1. SnSi$_6$C$_7$ [#160], [1$\bar{1}$00] axis strained uniaxially by -3%: PBE+D3 calculated bandgap energy 0.22 eV
2. MgAl2HfO6 [Imm2]: GGA-PBE mass density 5.968 g/cm³, average nearest-neighbor distance ⟨d$_{NN}$⟩ 1.922 angstrom, cell length a 5.198 angstrom, b 7.572 angstrom, c lattice constant 4.988 angstrom, mean first-shell distance at the Mg site 2.014 angstrom
3. ZrHfMo$_2$Si$_4$ [#25]: r²SCAN formation energy per atom -0.29 eV/atom
4. Sn$_3$Si$_5$ [#15]: GGA-PBE (remark: doubtful) CBM effective mass 0.15 m_0
5. Cd$_3$HgZnSe$_5$ [#9]: HSE calculated bandgap energy 1.28 eV
6. YBa2Cu3O7 [Pmmm], +2% uniaxial strain along [100]: GGA-PBEsol stress along the uniaxial loading direction (positive for tension) 2.721 GPa
7. Ti$_5$CoAl$_{10}$ [#99]: r²SCAN volume 15.2 Å³ per atom
8. Rb2MnSe2 [Ibam], +2.4% biaxial strain in the (100) plane, other dimensions held: GGA-PBE average nearest-neighbor distance ⟨d$_{NN}$⟩ 3.002 angstrom, shortest bond length from Mn to its first coordination sphere 2.593 angstrom, longest Mn–neighbour distance in the first coordination sphere 2.593 angstrom
9. Hf$_2$Ge$_3$O$_{10}$ [#12]: HSE06@PBE calculated bandgap energy 3.16 eV
10. MnPbS$_2$ [#12]: DFT-LDA hole effective mass m$_h$* harmonically averaged over directions 0.312 m_0, largest atomic spin magnetic moment 4.389 μ_B
11. TiSiO$_4$ [#65]: PBE+U volume 9.4 Å³ per atom
12. ilmenite-type MgSnO3 [R-3]: r2SCAN+D3(BJ) calculated E$_g$ (direct) 3.795 eV
13. Mg$_3$PAs [#25], (001)-plane biaxial strain: +3%: GGA-PBEsol longest P–neighbour distance in the first coordination sphere 2.684 angstrom, ε$_{zz}$ (z normal to the (001) plane) -1.646 %
14. Ta$_2$GeSi$_3$ [#5]: SevenNet-0 (machine-learned potential) formation energy per atom -0.40 eV/atom
15. RuCo$_2$PtSi$_8$ [#123]: GGA-PBEsol volume 13.8 Å³ per atom
16. L12 ScIr$_3$ [#221], with the lattice vectors of ScPt$_3$: GGA-PBEsol average nearest-neighbor distance ⟨d$_{NN}$⟩ 2.791 angstrom, ⟨d⟩ from the Ir site to its 12 NNs 2.791 angstrom
17. Co3PbN [Pm-3m, cubic]: revPBE (remark: doubtful) volume 12.4 Å³ per atom
18. In$_2$PAs [#156], (0001) biaxial strain, ε$_∥$ = +3%, ε$_⊥$ = 0: GFN1-xTB (tight binding) (remark: without LO-TO splitting) highest optical phonon frequency at Γ 321 cm-1
19. InAlN$_2$ [#8], uniaxial ε_[010] = +3.6%, ε$_⊥$ = 0: PBE+D3 calculated E$_g$ (direct) 1.130 eV [measured: Al0.5In0.5N (alloy, wurtzite, P63mc): optical gap 2.56 eV (film, sputtered on sapphire, degenerate n-type 10^20-10^21 cm-3, Burstein-Moss shifted)]
20. AgNaO [#123]: GGA-PBEsol formation energy per atom -0.74 eV/atom
21. PbZrTe$_3$ [#194]: GGA-PBE volume 32.6 Å³ per atom
22. Fe4RhCo3 [P4/mmm], at 6 GPa: MACE-MPA-0 (machine-learned potential) volume 11.9 Å³ per atom
23. KFe$_2$Se$_3$ [#63]: PET-OMat-S (machine-learned potential) volume 25.3 Å³ per atom
24. W$_7$Mo [#12], (001)-plane biaxial strain: -1.2%: r²SCAN electronic DOS in a window of about ±0.2 eV centered on the Fermi energy 0.429 states/eV per atom, strain energy per atom 8.265 meV per atom, average in-plane stress (tensile positive) -7.075 GPa